Simulation summary

crystal & space group & system & functional & remark & result \\
\hline
Se2S & No. 5 & conduction-band electrons & HSE06 + SOC & - & Seebeck coefficient at room temperature and a carrier concentration of 1e+18 cm⁻³ -488 μV K⁻¹; Seebeck coefficient at room temperature and a carrier concentration of 1e+19 cm⁻³ -296 μV K⁻¹; Seebeck coefficient at room temperature and a carrier concentration of 1e+20 cm⁻³ -135 μV K⁻¹; Seebeck coefficient at room temperature and a carrier concentration of 1e+21 cm⁻³ -57 μV K⁻¹ \\
Ru2ZrSi & Fm-3m & electrons & HSE06 + SOC & - & Seebeck coefficient at room temperature and a carrier concentration of 1e+18 cm⁻³ -687 μV K⁻¹; Seebeck coefficient at room temperature and a carrier concentration of 1e+19 cm⁻³ -489 μV K⁻¹; Seebeck coefficient at room temperature and a carrier concentration of 1e+20 cm⁻³ -293 μV K⁻¹; Seebeck coefficient at room temperature and a carrier concentration of 1e+21 cm⁻³ -114 μV K⁻¹ \\
AgZnAsO4 & No. 82 & conduction-band electrons & HSE06 + SOC & - & Seebeck coefficient at room temperature and a carrier concentration of 1e+18 cm⁻³ -366 μV K⁻¹; Seebeck coefficient at room temperature and a carrier concentration of 1e+19 cm⁻³ -179 μV K⁻¹; Seebeck coefficient at room temperature and a carrier concentration of 1e+20 cm⁻³ -52 μV K⁻¹ \\
ordered Mg0.25Zn0.75S & No. 215 & conduction-band electrons & HSE06 + SOC & - & Seebeck coefficient at room temperature and a carrier concentration of 1e+18 cm⁻³ -298 μV K⁻¹; Seebeck coefficient at room temperature and a carrier concentration of 1e+19 cm⁻³ -124 μV K⁻¹; Seebeck coefficient at room temperature and a carrier concentration of 1e+20 cm⁻³ -32 μV K⁻¹ \\
calcium molybdenum oxide (CaMoO4) & No. 12 & conduction-band electrons & r2SCAN + SOC & - & Seebeck coefficient at room temperature and a carrier concentration of 1e+18 cm⁻³ -602 μV K⁻¹; Seebeck coefficient at room temperature and a carrier concentration of 1e+19 cm⁻³ -404 μV K⁻¹; Seebeck coefficient at room temperature and a carrier concentration of 1e+20 cm⁻³ -213 μV K⁻¹; Seebeck coefficient at room temperature and a carrier concentration of 1e+21 cm⁻³ -57 μV K⁻¹ \\
K-Ag-Bi compound K2AgBi & No. 63 & holes & r2SCAN + SOC & The undoped crystal's own electrons and holes change the coefficient by 10 μV/K or more up to 10¹⁸ per cm³ at 900 K, and the second set's often at heavier doping and lower temperature too. Those values hang on the gap, and on giving electrons and holes the same relaxation time. r2SCAN usually makes a gap too narrow. HSE06 gives these bands a gap of 1.12 eV & Seebeck coefficient at room temperature and a carrier concentration of 1e+18 cm⁻³ 642 μV K⁻¹; Seebeck coefficient at room temperature and a carrier concentration of 1e+19 cm⁻³ 443 μV K⁻¹; Seebeck coefficient at room temperature and a carrier concentration of 1e+20 cm⁻³ 247 μV K⁻¹; Seebeck coefficient at room temperature and a carrier concentration of 1e+21 cm⁻³ 79 μV K⁻¹ \\
Ba3AsN & C2/m & holes & r2SCAN + SOC & - & Seebeck coefficient at room temperature and a carrier concentration of 1e+18 cm⁻³ 367 μV K⁻¹; Seebeck coefficient at room temperature and a carrier concentration of 1e+19 cm⁻³ 183 μV K⁻¹; Seebeck coefficient at room temperature and a carrier concentration of 1e+20 cm⁻³ 64 μV K⁻¹; Seebeck coefficient at room temperature and a carrier concentration of 1e+21 cm⁻³ 62 μV K⁻¹ \\
ScAlCO & No. 166 & conduction-band electrons & r2SCAN + SOC & The undoped crystal's own electrons and holes change the coefficient by 10 μV/K or more up to 10¹⁸ per cm³ at 600 K and up to 10¹⁹ at 900 K, and the second set's often at heavier doping and lower temperature too. Those values hang on the gap, and on giving electrons and holes the same relaxation time. r2SCAN usually makes a gap too narrow. HSE06 gives these bands a gap of 1.18 eV & Seebeck coefficient at room temperature and a carrier concentration of 1e+18 cm⁻³ -551 μV K⁻¹; Seebeck coefficient at room temperature and a carrier concentration of 1e+19 cm⁻³ -354 μV K⁻¹; Seebeck coefficient at room temperature and a carrier concentration of 1e+20 cm⁻³ -170 μV K⁻¹; Seebeck coefficient at room temperature and a carrier concentration of 1e+21 cm⁻³ -44 μV K⁻¹ \\
C3H4KN7O & No. 4 & conduction-band electrons & r2SCAN + SOC & The electrons are so heavy that they may hop rather than move in bands, which the calculation assumes & Seebeck coefficient at room temperature and a carrier concentration of 1e+18 cm⁻³ -688 μV K⁻¹; Seebeck coefficient at room temperature and a carrier concentration of 1e+19 cm⁻³ -490 μV K⁻¹; Seebeck coefficient at room temperature and a carrier concentration of 1e+20 cm⁻³ -296 μV K⁻¹; Seebeck coefficient at room temperature and a carrier concentration of 1e+21 cm⁻³ -127 μV K⁻¹ \\
monoclinic K2TeCl6 & - & conduction-band electrons & r2SCAN + SOC & - & Seebeck coefficient at room temperature and a carrier concentration of 1e+18 cm⁻³ -564 μV K⁻¹; Seebeck coefficient at room temperature and a carrier concentration of 1e+19 cm⁻³ -369 μV K⁻¹; Seebeck coefficient at room temperature and a carrier concentration of 1e+20 cm⁻³ -196 μV K⁻¹; Seebeck coefficient at room temperature and a carrier concentration of 1e+21 cm⁻³ -66 μV K⁻¹ \\
silver tin vanadium oxide (AgSnVO5) & No. 15 & holes & HSE06 + SOC & The holes are so heavy that they may hop rather than move in bands, which the calculation assumes & Seebeck coefficient at room temperature and a carrier concentration of 1e+18 cm⁻³ 768 μV K⁻¹; Seebeck coefficient at room temperature and a carrier concentration of 1e+19 cm⁻³ 569 μV K⁻¹; Seebeck coefficient at room temperature and a carrier concentration of 1e+20 cm⁻³ 371 μV K⁻¹; Seebeck coefficient at room temperature and a carrier concentration of 1e+21 cm⁻³ 171 μV K⁻¹ \\
M-LiTa3O8 & - & conduction-band electrons & r2SCAN + SOC & - & Seebeck coefficient at room temperature and a carrier concentration of 1e+18 cm⁻³ -603 μV K⁻¹; Seebeck coefficient at room temperature and a carrier concentration of 1e+19 cm⁻³ -406 μV K⁻¹; Seebeck coefficient at room temperature and a carrier concentration of 1e+20 cm⁻³ -214 μV K⁻¹; Seebeck coefficient at room temperature and a carrier concentration of 1e+21 cm⁻³ -62 μV K⁻¹ \\
potassium copper hafnium sulfide (KCuHfS3) & No. 63 & conduction-band electrons & HSE06 + SOC & - & Seebeck coefficient at room temperature and a carrier concentration of 1e+18 cm⁻³ -571 μV K⁻¹; Seebeck coefficient at room temperature and a carrier concentration of 1e+19 cm⁻³ -375 μV K⁻¹; Seebeck coefficient at room temperature and a carrier concentration of 1e+20 cm⁻³ -194 μV K⁻¹; Seebeck coefficient at room temperature and a carrier concentration of 1e+21 cm⁻³ -59 μV K⁻¹ \\
AgSeF5 & No. 9 & conduction-band electrons & r2SCAN + SOC & - & Seebeck coefficient at room temperature and a carrier concentration of 1e+18 cm⁻³ -601 μV K⁻¹; Seebeck coefficient at room temperature and a carrier concentration of 1e+19 cm⁻³ -404 μV K⁻¹; Seebeck coefficient at room temperature and a carrier concentration of 1e+20 cm⁻³ -213 μV K⁻¹; Seebeck coefficient at room temperature and a carrier concentration of 1e+21 cm⁻³ -68 μV K⁻¹ \\
Sr6YAl(BO3)6 & No. 148 & conduction-band electrons & r2SCAN + SOC & - & Seebeck coefficient at room temperature and a carrier concentration of 1e+18 cm⁻³ -410 μV K⁻¹; Seebeck coefficient at room temperature and a carrier concentration of 1e+19 cm⁻³ -218 μV K⁻¹; Seebeck coefficient at room temperature and a carrier concentration of 1e+20 cm⁻³ -72 μV K⁻¹; Seebeck coefficient at room temperature and a carrier concentration of 1e+21 cm⁻³ -9 μV K⁻¹ \\
Cu2CdSnTe2S2 & No. 42 & conduction-band electrons & HSE06 + SOC & - & Seebeck coefficient at room temperature and a carrier concentration of 1e+18 cm⁻³ -266 μV K⁻¹; Seebeck coefficient at room temperature and a carrier concentration of 1e+19 cm⁻³ -130 μV K⁻¹; Seebeck coefficient at room temperature and a carrier concentration of 1e+20 cm⁻³ -48 μV K⁻¹ \\